Simulation summary

1. aqueous oxidation of the Si-B bond of Si(OH)3-BH3⁻ (a cluster model of boron-doped silicon) by H2O2, one-step oxidation, [etchant] = 1 M, 3 extra explicit H2O: B3LYP-D4/C-PCM (remark: this method missed its lab check; B3LYP-D4 and ωB97M-V disagree, so the saddle may be misplaced) Gibbs energy rise at 25 °C (between the two points that set ωB97M-V's barrier) 112.6 kJ/mol
2. the gas-phase reaction SnF3(OH) → SnF3 + OH: r2SCAN-D4//PBE0-D3(BJ) (remark: not checked against measurements) bond dissociation enthalpy at 298 K 341.5 kJ/mol
3. amorphous indium gallium zinc oxide with an atomic ratio of In:Ga:Zn = 10:1:1, O atom (bonded to 2 In and 1 Ga at 1.79 to 2.17 Å), pristine structure from quench run 2: HSE06 on r2SCAN geometries (remark: such values missed their lab check; a learned potential made the glass) quadrupole coupling C_Q of ¹⁷O 5.77 MHz
4. elementary step Ir(CH2CHCH2)* + * → Ir(CH2CHCH)* + H* on Ir(211): r2SCAN+rVV10//rev-vdW-DF2 (remark: the same calculation in rev-vdW-DF2 missed its lab check) activation barrier from the adsorbed reactant 0.44 eV
5. β-Si3N4, Ir on the Si site (IrSi), most stable configuration of each charge state: DFT-r2SCAN (remark: the spin is unsure; the supercell may bias an open shell's anisotropy; not checked against measurements) lowest principal value of the elastic dipole (positive if it expands the crystal) (charge -1, Fermi level at the valence band top) 2.6 eV, middle principal value of the elastic dipole (positive if it expands the crystal) (charge -1, Fermi level at the valence band top) 18.3 eV, highest principal value of the elastic dipole (positive if it expands the crystal) (charge -1, Fermi level at the valence band top) 22.7 eV
6. SiH4/Ge(100)-(2×1)-H (one H bonded to each dimer atom), not dissociated, surface concentration 0.78E14 cm-2: RPA@PBEsol//r2SCAN+rVV10 (remark: not checked against measurements) adsorption energy (negative if bound) -0.17 eV
7. rutile-phase TiO2 doped substitutionally with 2 Ga in place of Ti and interstitially with 2 Li per 8 formula units, lowest-energy configuration in the search, zero-stress geometry, symmetry C2, a ≤ b along the parent rutile axes: r2SCAN+rVV10 (remark: not checked against measurements; functionals give different forms of the rutile cell) lattice constant a 4.835 Å, lattice constant b 4.890 Å, lattice constant c 2.886 Å, volume per formula unit 33.94 Å³, largest deviation of a cell angle from 90° 5.8 degrees
8. substitutional O at the Ni site 3.8 Å below the Si-terminated NiSi2(111) surface, O moves off-site on relaxation: RPBE on rescaled rev-vdW-DF2 geometries (remark: the same calculation in rev-vdW-DF2 missed its lab check on pure metals) substitution energy (O taken from gaseous H2O minus H2, Ni returned to ferromagnetic solid Ni) 2.60 eV